Computed values

| Crystal | Space group | System | Theory | Remark | Result |
|---|---|---|---|---|---|
| Ti2AlN | P63/mmc | ε_biax = +1.5% in the (11-20) plane | MS2 | - | density of states N(E) averaged over approximately E_F ± 0.2 eV 0.448 states/eV per atom |
| Sn2Si4GeC | Pm | - | WC | - | density of states N(E) averaged over approximately E_F ± 0.2 eV 0.115 states/eV per atom |
| SrCo3 | R-3m | - | r2SCAN | - | density of states N(E) averaged over approximately E_F ± 0.2 eV 0.501 states/eV per atom; mean Fermi velocity ⟨v_F⟩ 5.067 10⁵ m/s; spin polarization P close to the Fermi level -34.39 %; highest spin magnetic moment among all atomic sites 1.820 μ_B |
| Rh2In2Sn | P-3m1 | - | HSE06 | - | density of states N(E) averaged over approximately E_F ± 0.2 eV 0.331 states/eV per atom; Voigt–Reuss–Hill shear modulus 56.41 GPa; isotropic Young's modulus in the Voigt–Reuss–Hill (VRH) scheme 148.9 GPa; elastic stiffness constant C11 209.6 GPa; elastic stiffness constant C12 105.6 GPa; elastic stiffness constant C13 95.61 GPa |
| W2CrTe4Se2 | P3m1 | - | TASK | - | density of states N(E) averaged over approximately E_F ± 0.2 eV 0.328 states/eV per atom; spin polarization P close to the Fermi level 57.42 %; highest spin magnetic moment among all atomic sites 3.252 μ_B |
| Cd4CuO5 | I4/m | - | SCAN+rVV10 | - | density of states N(E) averaged over approximately E_F ± 0.2 eV 0.082 states/eV per atom; spin polarization P close to the Fermi level -87.33 %; highest spin magnetic moment among all atomic sites 0.685 μ_B |
| Ba2AgAu4Sb3 | P-4m2 | under uniaxial strain of +2.25% in the [110] direction, other dimensions fixed | PBEsol | - | density of states N(E) averaged over approximately E_F ± 0.2 eV 0.280 states/eV per atom; E_strained − E_unstrained 2.910 meV/atom; σ (uniaxial, tension positive) 1.783 GPa |
| La2Rh4GaAl3 | P-4m2 | - | mBEEF | - | density of states N(E) averaged over approximately E_F ± 0.2 eV 0.513 states/eV per atom |
| Ta5WMn4 | P4/mmm | P = 12 GPa | r²SCAN+rVV10 | - | density of states N(E) averaged over approximately E_F ± 0.2 eV 0.464 states/eV per atom |
| epsilon-TiO | - | ε_biax = +1.5% in the (0001) plane | HSE06 | - | density of states N(E) averaged over approximately E_F ± 0.2 eV 0.069 states/eV per atom; E_strained − E_unstrained 7.125 meV/atom; average in-plane stress (tensile positive) 7.218 GPa |
| C15 NbCo2 | Fd-3m | +1.5% uniaxial strain along [001] | PBEsol | - | density of states N(E) averaged over approximately E_F ± 0.2 eV 1.569 states/eV per atom; E_strained − E_unstrained 2.392 meV/atom; σ (uniaxial, tension positive) 4.084 GPa |
| NiAuPd3Ag | P-6m2 | - | HSE06 | - | density of states N(E) averaged over approximately E_F ± 0.2 eV 0.262 states/eV per atom; spin polarization P close to the Fermi level -2.59 %; highest spin magnetic moment among all atomic sites 0.995 μ_B |
| Cs2NaZnF6 | Fm-3m | - | HSE06 | doubtful: the average over energy may be far from the value at the Fermi level itself, and can even change the other way | density of states N(E) averaged over approximately E_F ± 0.2 eV 0.850 states/eV per atom |
| cubic V3Si | - | uniaxially strained by +0.5% along [110] | SCAN+rVV10 | - | density of states N(E) averaged over approximately E_F ± 0.2 eV 1.435 states/eV per atom |
| PtCuF4 | C2/m | at the lattice parameters of PtAgF4 | PBEsol | doubtful | density of states N(E) averaged over approximately E_F ± 0.2 eV 0.931 states/eV per atom |
| TiBi | P63/mmc | started as P63/mmc | r2SCAN | - | density of states N(E) averaged over approximately E_F ± 0.2 eV 0.928 states/eV per atom; energy relative to the CsCl-type phase -182.1 meV/atom |